## Mg3Hg2Se5 (No. 160)
SCAN+rVV10 results
computed energy band gap: 0.38 eV